Calculated properties

formula  symmetry  method  computed E_gap [eV]
ScOCl (scandium oxychloride)  Pmmn  LDA (VWN)  4.08
Ga2NP  Pmn21  sX-LDA  0.00